Simulation summary

clean Si(001)-(2×1) terraces separated by rebonded SB steps, reaction Si2H6(g) → Si2H5* + H* (dissociative adsorption) at two neighbouring rebonded atoms at a step's foot (bare Si and bare Si), surface cell area 4.73 nm² by r²SCAN+rVV10 (remark: a structure isn't fully relaxed; the steps were kept buckled, though a level form with spins is lower in some methods) → Si-Si bond length of the newly formed bond in the product 2.34 Å, length of the newly formed H-Si bond in the product 1.49 Å